| Formula | Functional | Result |
|---|---|---|
| 200 nm-grained aluminum with Σ5(310) coincidence site lattice boundaries and an addition of 0.1% yttrium | PBE segregation energy in McLean's isotherm | solute left in the grains 0.036 at% |
| 160 nm-grained copper with Σ5(310) coincidence site lattice boundaries and an addition of 0.15% yttrium | Our DFT code (PBE) with saddles | solute left in the grains 0.078 at%; segregation energy -2.04 eV; log10 of the lifetime in hours 4.47 |
| 140 nm-grained copper with Σ5(310) coincidence site lattice boundaries and an addition of 0.1% zirconium | PBE segregation energy in McLean's isotherm | solute left in the grains 0.018 at% |
| 0.14% Sn-doped Cu with 100 nm grains and Σ5(100) twist GBs | PBE segregation energy in McLean's isotherm | solute left in the grains 0.068 at% |
| Cu with 0.155% In, 80 nm grains and Σ5(310) boundaries | Our DFT code (PBE) with saddles | solute left in the grains 0.012 at%; segregation energy -0.846 eV; log10 of the lifetime in hours 4.11 |
| 200 nm-grained copper with Σ5(310) coincidence site lattice boundaries and an addition of 0.8% tin | VASP (PBEsol) with Borisov's relation | solute left in the grains 0.744 at%; segregation energy -0.757 eV; log10 of the lifetime in hours 2.09 |
| 75 nm-grained copper with Σ5(310) coincidence site lattice boundaries and an addition of 0.165% zirconium | PBE segregation energy in McLean's isotherm | solute left in the grains 0.012 at% |